DFT results

crystal & symmetry & method & electrons per atom (filled shells, La 5d) & electrons per atom (filled shells, La 4f) & band centre from the valence band top (filled shells, La 4f) [eV] & electrons per atom (filled shells, Br 4p) & band centre from the valence band top (filled shells, Br 4p) [eV] \\
\hline
Fr$_{2}$NaLaBr$_{6}$ & Fm$\bar{3}$m & r²SCAN+rVV10 & 1.7 & 0.2 & -0.59 & 5.6 & -0.93 \\